{"formula": "HfSeTe", "case": "freestanding sheet, two layers, parallel, Te over Te", "xc": "PBE", "density of states within about 0.2 eV of the Fermi energy [states/eV per atom]": 0.202}
{"formula": "GaAlO3", "sg": "Cm, #8", "xc": "PBEsol", "hole eff. mass (directional harmonic avg.) [m0]": 3.760}
{"formula": "PdBrCl", "sg": "Cc, #9", "case": "1 + 1 superlattice", "xc": "rev-vdW-DF2", "volume per atom [A^3/atom]": 25.4}
{"formula": "WSTe", "case": "sheet", "xc": "PBE+D3(BJ)", "remark": "doubtful", "conduction band minimum below the vacuum level [eV]": 3.01}
{"formula": "MoB2", "sg": "P63/mmc", "xc": "PBEsol", "density of states within about 0.4 eV of the Fermi energy [states/eV per atom]": 0.265}
{"formula": "Zn2Cd2S2TeSe", "sg": "P-421m, #113", "case": "2 + 2 superlattice", "xc": "Stillinger-Weber (force field)", "bulk modulus B [GPa]": 66}
{"formula": "Pd3CoSe2Te2", "sg": "P3m1, #156", "xc": "r2SCAN", "density of states within about 0.4 eV of the Fermi energy [states/eV per atom]": 0.619}
{"formula": "Sc2SeTe2", "case": "freestanding sheet, two layers, parallel, Te over Te", "xc": "LDA", "remark": "doubtful", "conduction band minimum below the vacuum level [eV]": 5.26}